Simulation summary

Compound & Functional & Remark & Result \\
\hline
isolated Cu atom on pristine W2N(001) (tetragonal, prototype β-Mo2N) & rev-vdW-DF2 & the same calculation in r2SCAN+rVV10 missed its lab check on barriers; the surface is metastable, as it has a lower form & activation energy for adatom hopping along the easiest direction 1.038 eV; hopping diffusion barrier along the second easiest direction 1.054 eV \\
single Mo adatom on the Cu(111) surface alloy with 25 at.% Ru in the outermost layer & DFT (PBEsol) & not checked against measurements; a lower route may have been missed; the adatom is metastable, as it's lower once it enters or rearranges the surface; it may sink or react before it hops; the added element's arrangement is assumed & activation energy for adatom hopping along the easiest direction 0.850 eV; activation energy for adatom exchange with a surface atom 1.110 eV \\
single Mo adatom on the Ru(0001) surface alloy with 25 at.% Ir in the outermost layer & r2SCAN+rVV10 & not checked against measurements; the added element's arrangement is assumed & activation energy for adatom hopping along the easiest direction 0.669 eV \\
a single Ru adatom on Ta(110) with W in a quarter of its top layer & RPBE & not checked against measurements; the added element's arrangement is assumed & activation energy for adatom hopping along the easiest direction 0.971 eV \\
Co adatom on Ti(0001) & DFT (PBEsol) & the same calculation in r2SCAN+rVV10 missed its lab check on barriers; the program warned about an electronic state; functionals disagree on its spin & activation energy for adatom hopping along the easiest direction 0.277 eV \\
Rh adatom on Rh(111), 3% biaxial tension & RPBE & not checked against measurements; the program warned about an electronic state; functionals disagree on its spin & activation energy for adatom hopping along the easiest direction 0.271 eV \\
Cu/Cu(1 ML)/W(110) with the overlayer pseudomorphic, single adatom & DFT (PBEsol) & not checked against measurements; the added element's arrangement is assumed & activation energy for adatom hopping along the easiest direction 0.285 eV; activation energy for adatom exchange with a surface atom 0.009 eV \\
Pd adatom on Mo(110) & DFT (PBEsol) & the same calculation in r2SCAN+rVV10 missed its lab check on barriers & activation energy for adatom hopping along the easiest direction 0.457 eV \\